Computed values

[MEAM (force field)] NiCu6 [C2/m], (100) surface, 8.4 Å thick: surface energy = 1.37 J/m²
[MACE-MPA-0 (machine-learned potential)] orthorhombic nickel germanide [Pnma], (010) surface, 5.2 Å thick: surface energy = 1.37 J/m²
[DFT (PBEsol)] zeta-Fe2N-type ditungsten carbide, (001) surface, 7.8 Å thick: surface energy = 3.76 J/m²
[MACE-MPA-0 (machine-learned potential)] Li2CrO3 [C2/c], (001) surface, 7.0 Å thick: surface energy = 1.18 J/m²
[DFT (PBE)] wurtzite copper(I) chloride, (11-20) surface, 7.7 Å thick: surface energy = 0.00 J/m²
[DFT (LDA)] ScCoTeSe [P3m1], (11-20) surface, 7.4 Å thick: surface energy = 1.06 J/m²
[DFT (PBE)] MnP-type PtGe [Pnma], (100) surface, 11.6 Å film: surface energy = 1.26 J/m²
[RPBE] InGa2As3 [I-4m2], (100) surface, 4.2 Å thick (remark: doubtful: it includes the strain energy of another functional's geometry): surface energy = 0.33 J/m²
[MACE-MPA-0 (machine-learned potential)] NbFeCoSi [F-43m], (110) surface, 4.1 Å thick: surface energy = 1.77 J/m²
[optB86b-vdW] Cu2Sb-type MnAlGe [P4/nmm], (100) surface, 9.6 Å film (remark: doubtful: it includes the strain energy of another functional's geometry): surface energy = 1.65 J/m²
[optB88-vdW] Ca3BN3 [P4/mmm], (110) surface, 12.6 Å thick (remark: doubtful: it includes the strain energy of another functional's geometry): surface energy = 0.87 J/m²
[DFT (PBE)] ScGaAl2N4 [P4mm], (110) surface, 10.7 Å thick: surface energy = 0.85 J/m²
[MACE-MPA-0 (machine-learned potential)] anti-CdI2-type dititanium oxide, (11-20) surface, 7.4 Å thick: surface energy = 1.83 J/m²
[optB88-vdW] Ba2Te3 [I4_1md], (110) surface, 7.0 Å thick (remark: doubtful: it includes the strain energy of another functional's geometry): surface energy = 0.50 J/m²
[DFT (PBEsol)] InGa2P3 [Cmc21], (110) surface, 11.6 Å film: surface energy = 0.68 J/m²
[WC] Ba2CaF6 [P-3m1], (11-20) surface, 6.3 Å film (remark: doubtful: it includes the strain energy of another functional's geometry): surface energy = 0.50 J/m²
[DFT (r2SCAN)] NiCu2Al [R-3m], (11-20) surface, 5.2 Å thick (remark: doubtful: it includes the strain energy of another functional's geometry): surface energy = 1.62 J/m²
[PBEsol+D3] rock-salt lithium iodide, (110) surface, 17.0 Å thick: surface energy = 0.45 J/m²
[EAM (force field)] TiCuAl4 [Amm2], (010) surface, 5.9 Å thick: surface energy = 1.12 J/m²
[DFT (PBEsol)] B2 TiZn [Pm-3m], (110) surface, 8.8 Å film: surface energy = 2.09 J/m²
[PET-MAD-S 1.6 (machine-learned potential)] TiTa2Si6 [C222], (001) surface, 6.6 Å thick: surface energy = 2.32 J/m²
[MACE-MPA-0+D3(BJ) (machine-learned potential)] Sn3SiGe2C6 [Cm], (010) surface, 5.1 Å film: surface energy = 1.54 J/m²
[PET-OMat-S (machine-learned potential)] La3Sn [Pm-3m], (111) surface, 5.8 Å film: surface energy = 0.62 J/m²
[DFT (LDA)] AgGaSeTe [P3m1], (11-20) surface, 7.7 Å thick (remark: doubtful: it includes the strain energy of another functional's geometry): surface energy = -0.03 J/m²